DFT results

Compound & System & Theory & Remark & Result \\
\hline
amorphous InGaZnO4 & O atom (bonded to 2 In, 1 Ga and 1 Zn; 2.81 Å from the defect) at an O vacancy holding two H (charge +2; as one H on metal and a hydroxyl; the missing O was bonded to 2 In and 1 Zn; nearest metals In at 2.0 Å, In at 2.3 Å, Zn at 2.7 Å, Ga at 3.4 Å and Ga at 3.6 Å) & r²SCAN & such values missed their lab check; a learned potential made the glass; the structure isn't a minimum in HSE06 & quadrupole coupling C_Q of ¹⁷O 3.11 MHz; field-gradient asymmetry η 0.40 \\
indium gallium oxide (amorphous, 1 In per 1 Ga) & O atom (bonded to 3 In and 1 Ga; 2.66 Å from the defect) at an O vacancy (charge +2; the missing O was bonded to 3 In; nearest metals In at 1.9 Å, In at 2.3 Å, In at 2.4 Å, In at 3.1 Å and Ga at 3.2 Å) & LAK on r2SCAN geometries & such values missed their lab check; a learned potential made the glass & quadrupole coupling C_Q of ¹⁷O 1.32 MHz \\